Calculated properties

bimolecular surface reaction of Zn(C2H5)2Cl and RuCl3 adsorbates to Ru(C2H5)Cl3 and Zn(C2H5)Cl adsorbates on the (0001) face of ruthenium by r²SCAN+rVV10//rev-vdW-DF2 (remark: the same calculation in rev-vdW-DF2 missed its lab check; only an estimate, as no saddle converged; a reactant or product has no intact minimum) => activation barrier with respect to the separately adsorbed reactants 0.14 eV
bimolecular surface reaction of N(CH3)2 and N2H4 adsorbates to HN(CH3)2 and NH2NH adsorbates on the (110) face of molybdenum by rev-vdW-DF2 (remark: this method missed its lab check) => activation barrier with respect to the separately adsorbed reactants 0.58 eV
the reaction CH2C(O)CHC(C)O* + O* → CHC(O)CHC(C)O* + OH* on Rh(211) by r²SCAN+rVV10//rev-vdW-DF2 (remark: the same calculation in rev-vdW-DF2 missed its lab check; the slab's lower magnetic state isn't used) => activation barrier with respect to the separately adsorbed reactants 1.77 eV
step Si2H6* + F* → SiH3SiH2* + HF* on Ir(111) with a preadsorbed F coverage of 7.8 nm⁻², 1.03 nm² cell by optB88-vdW//rev-vdW-DF2 (remark: the same calculation in rev-vdW-DF2 missed its lab check on clean surfaces' barriers; an adsorbed state may be short-lived; only a state on top of the layer, and a chemisorbed one may have been missed; it may split as it lands; only an estimate, as no saddle converged; a reactant or product has no intact minimum; the top lies below the separated reactants or products) => activation barrier with respect to the separately adsorbed reactants -0.66 eV